Simulation summary

amorphous form of InGaZnO$_4$, Ga atom (with a share of the trapped electrons; neighbours O at 1.94, 1.94, 1.96 and 2.03 Å; nearest metal Ga at 2.49 Å; 2.66 Å from the defect) at an O vacancy holding one H (charge -1; as H on metal; the missing O was bonded to 2 Ga and 1 Zn; nearest metals Ga at 1.9 Å, Zn at 2.1 Å, Ga at 2.7 Å, Ga at 3.1 Å and Zn at 3.4 Å)
functional: DFT-r2SCAN
remark: not checked against measurements; a learned potential made the glass; it may ionize in a larger cell; metals trap two of the electrons, and in HSE06 such forms are almost never as stable as charge +1; without the cell's charged background, about 0.2 eV higher per unit of positive charge; with the core hole its sign may differ
initial-state ΔBE(Ga 1s) vs. the Ga mean in the defect-free film: -0.10 eV
Ga 1s binding energy shift in the initial-state approximation, relative to the same atom without the defect: -0.26 eV

amorphous multicomponent oxide with In, Ga and Zn cations in a mole ratio of 1:3:2, Ga atom (with a share of the trapped electrons; neighbours O at 1.85, 1.91 and 1.99 Å; nearest metal Zn at 2.33 Å; 3.67 Å from the defect) at interstitial H (charge -1; as a hydroxyl; nearest metals Ga at 2.5 Å, Zn at 2.5 Å, Ga at 2.6 Å, In at 3.0 Å and Zn at 3.4 Å)
functional: DFT-r2SCAN
remark: not checked against measurements; a learned potential made the glass; metals trap two of the electrons, and in HSE06 such forms are almost never as stable as charge +1; without the cell's charged background, about 0.2 eV higher per unit of positive charge; with the core hole its sign may differ
initial-state ΔBE(Ga 1s) vs. the Ga mean in the defect-free film: -0.50 eV
Ga 1s binding energy shift in the initial-state approximation, relative to the same atom without the defect: -0.75 eV

amorphous Ga2O3, Ga atom (bonded to 4 O; 3.80 Å from the defect) at an O vacancy holding one H (charge -1; as H on metal; the missing O was bonded to 4 Ga; nearest metals Ga at 1.9 Å, Ga at 2.1 Å, Ga at 2.2 Å, Ga at 2.3 Å and Ga at 3.2 Å)
functional: DFT-r2SCAN
remark: not checked against measurements; a learned potential made the glass; metals trap two of the electrons, and in HSE06 such forms are almost never as stable as charge +1; without the cell's charged background, about 0.2 eV higher per unit of positive charge; with the core hole its sign may differ
initial-state ΔBE(Ga 1s) vs. the Ga mean in the defect-free film: 0.19 eV
Ga 1s binding energy shift in the initial-state approximation, relative to the same atom without the defect: 0.08 eV

amorphous Ga-Zn-O with Ga:Zn = 5:1, Ga atom (neighbours O at 1.82, 1.85 and 1.86 Å; H at 1.60 Å; nearest metal Zn at 3.10 Å; 1.6 Å from the defect) at an O vacancy holding one H (charge +1; as H on metal; the missing O was bonded to 2 Ga and 2 Zn; nearest metals Ga at 1.9 Å, Zn at 2.0 Å, Zn at 2.3 Å, Ga at 2.4 Å and Ga at 3.2 Å)
functional: DFT-r2SCAN
remark: not checked against measurements; a learned potential made the glass; without the cell's charged background, about 0.2 eV higher per unit of positive charge; with the core hole its sign may differ
initial-state ΔBE(Ga 1s) vs. the Ga mean in the defect-free film: 0.44 eV
Ga 1s binding energy shift in the initial-state approximation, relative to the same atom without the defect: 0.25 eV

amorphous multicomponent oxide with In, Ga and Zn cations in a mole ratio of 1:2:1, Ga atom (bonded to 5 O; 3.82 Å from the defect) at an O vacancy holding two H (charge 0; as two H on metals; the missing O was bonded to 1 In, 2 Ga and 1 Zn; nearest metals Ga at 1.8 Å, Ga at 2.1 Å, In at 2.1 Å, Zn at 2.6 Å and Zn at 3.6 Å)
functional: DFT-r2SCAN
remark: not checked against measurements; a learned potential made the glass; with the core hole its sign may differ
initial-state ΔBE(Ga 1s) vs. the Ga mean in the defect-free film: -0.34 eV
Ga 1s binding energy shift in the initial-state approximation, relative to the same atom without the defect: -0.13 eV

amorphous In-Ga oxide (In:Ga = 1:2), Ga atom (bonded to 5 O; to 6 O without the defect; 3.67 Å from the defect) at an O vacancy (charge +2; the missing O was bonded to 2 In and 1 Ga; nearest metals Ga at 2.1 Å, In at 2.4 Å, In at 2.7 Å, Ga at 3.0 Å and Ga at 3.4 Å)
functional: DFT-r2SCAN
remark: not checked against measurements; a learned potential made the glass; without the cell's charged background, about 0.2 eV higher per unit of positive charge; with the core hole its sign may differ
initial-state ΔBE(Ga 1s) vs. the Ga mean in the defect-free film: 0.12 eV
Ga 1s binding energy shift in the initial-state approximation, relative to the same atom without the defect: 0.53 eV

amorphous multicomponent oxide with In, Ga and Zn cations in a mole ratio of 4:2:3, Ga atom (bonded to 4 O; 3.75 Å from the defect) at an O vacancy holding one H (charge +1; as H on metal; the missing O was bonded to 2 In and 1 Ga; nearest metals Ga at 1.7 Å, In at 2.2 Å, In at 2.3 Å, Zn at 2.7 Å and Zn at 3.5 Å)
functional: DFT-r2SCAN
remark: not checked against measurements; a learned potential made the glass; without the cell's charged background, about 0.2 eV higher per unit of positive charge; with the core hole its sign may differ
initial-state ΔBE(Ga 1s) vs. the Ga mean in the defect-free film: 0.22 eV
Ga 1s binding energy shift in the initial-state approximation, relative to the same atom without the defect: 0.00 eV

amorphous In-Ga-O with In:Ga = 1:5, Ga atom (bonded to 4 O; 3.99 Å from the defect) at an O vacancy holding one H (charge +1; as H on metal; the missing O was bonded to 1 In and 2 Ga; nearest metals Ga at 1.8 Å, In at 2.2 Å, Ga at 2.3 Å, Ga at 3.4 Å and Ga at 3.7 Å)
functional: DFT-r2SCAN
remark: not checked against measurements; a learned potential made the glass; without the cell's charged background, about 0.2 eV higher per unit of positive charge; with the core hole its sign may differ
initial-state ΔBE(Ga 1s) vs. the Ga mean in the defect-free film: 0.31 eV
Ga 1s binding energy shift in the initial-state approximation, relative to the same atom without the defect: 0.08 eV

amorphous multicomponent oxide with In, Ga and Zn cations in a mole ratio of 1:1:2, Ga atom (with a share of the trapped electrons; neighbours O at 1.88, 1.92 and 1.92 Å; nearest metal Ga at 2.56 Å; 1.55 Å from the defect) at an O vacancy (charge 0; the missing O was bonded to 1 In and 2 Ga; nearest metals Ga at 1.5 Å, Ga at 1.6 Å, In at 2.3 Å, Zn at 3.1 Å and Ga at 3.4 Å)
functional: DFT-r2SCAN
remark: not checked against measurements; a learned potential made the glass; with the core hole its sign may differ
initial-state ΔBE(Ga 1s) vs. the Ga mean in the defect-free film: 0.41 eV
Ga 1s binding energy shift in the initial-state approximation, relative to the same atom without the defect: 0.28 eV

amorphous Ga-Zn oxide (Ga:Zn = 1:2), Ga atom (bonded to 4 O; 3.54 Å from the defect) at an O vacancy (charge 0; the missing O was bonded to 2 Ga and 2 Zn; nearest metals Ga at 1.6 Å, Ga at 1.7 Å, Zn at 2.6 Å, Zn at 2.8 Å and Zn at 3.3 Å)
functional: DFT-r2SCAN
remark: not checked against measurements; a learned potential made the glass; includes a lasting rearrangement of the glass; with the core hole its sign may differ
initial-state ΔBE(Ga 1s) vs. the Ga mean in the defect-free film: -0.02 eV
Ga 1s binding energy shift in the initial-state approximation, relative to the same atom without the defect: 0.05 eV